a-InGaZnO4 cooled at a rate of 270 × 10¹² K/s, O atom (bonded to 3 Ga; 2.90 Å from the defect) at an O vacancy (charge 0; the missing O was bonded to 1 Ga and 2 Zn; nearest metals Ga at 1.5 Å, Zn at 1.7 Å, Zn at 1.9 Å, Ga at 2.7 Å and Ga at 2.7 Å) / r²SCAN (remark: such values missed their lab check; a learned potential made the glass; includes a lasting rearrangement of the glass) / quadrupole coupling C_Q of ¹⁷O: 6.64 MHz / field-gradient asymmetry η: 0.46
amorphous In-Ga-Zn oxide (In:Ga:Zn = 4:1:1), O atom (bonded to 3 In and 1 Zn; 3.84 Å from the defect) at interstitial H (charge -1; as H on metal; nearest metals In at 1.8 Å, Zn at 2.1 Å, In at 2.6 Å, Zn at 2.8 Å and In at 3.0 Å) / HSE06 on r2SCAN geometries (remark: such values missed their lab check; a learned potential made the glass; usually not the lowest form at this charge) / quadrupole coupling C_Q of ¹⁷O: -2.12 MHz
amorphous multicomponent oxide with In, Ga and Zn cations in a mole ratio of 2:1:1, O atom (bonded to 3 In and 1 Ga; 3.42 Å from the defect) at an O vacancy (charge 0; the missing O was bonded to 3 In; nearest metals In at 1.7 Å, In at 1.9 Å, In at 2.3 Å, In at 3.1 Å and Ga at 3.3 Å) / HSE06 on r2SCAN geometries (remark: such values missed their lab check; a learned potential made the glass) / quadrupole coupling C_Q of ¹⁷O: -1.46 MHz
amorphous In-Ga mixed oxide with a molar In-to-Ga ratio of 2:1, O atom (bonded to 3 In and 1 Ga; 3.88 Å from the defect) at interstitial H (charge -1; as H on metal; nearest metals In at 1.9 Å, In at 1.9 Å, Ga at 2.5 Å, Ga at 2.6 Å and In at 3.2 Å) / r²SCAN (remark: such values missed their lab check; a learned potential made the glass; usually not the lowest form at this charge; includes a lasting rearrangement of the glass) / quadrupole coupling C_Q of ¹⁷O: 2.73 MHz / field-gradient asymmetry η: 0.83
amorphous multicomponent oxide with In, Ga and Zn cations in a mole ratio of 1:2:1, O atom (bonded to 3 Ga at 1.85 to 1.92 Å), pristine, quenched model 2 / HSE06 on r2SCAN geometries (remark: such values missed their lab check; a learned potential made the glass) / quadrupole coupling C_Q of ¹⁷O: 4.23 MHz
amorphous Ga2O3, O atom (bonded to 3 Ga; 3.27 Å from the defect) at an O vacancy (charge 0; the missing O was bonded to 3 Ga; nearest metals Ga at 1.5 Å, Ga at 1.6 Å, Ga at 2.2 Å, Ga at 3.4 Å and Ga at 3.5 Å) / LAK on r2SCAN geometries (remark: such values missed their lab check; a learned potential made the glass) / quadrupole coupling C_Q of ¹⁷O: 4.50 MHz
amorphous Ga-Zn oxide (Ga:Zn = 1:5), O atom (bonded to 1 Ga and 3 Zn; 2.86 Å from the defect) at interstitial H (charge +1; as a hydroxyl; nearest metals Zn at 2.4 Å, Zn at 2.6 Å, Zn at 2.6 Å, Zn at 3.0 Å and Ga at 3.0 Å) / LAK on r2SCAN geometries (remark: such values missed their lab check; a learned potential made the glass) / quadrupole coupling C_Q of ¹⁷O: -3.60 MHz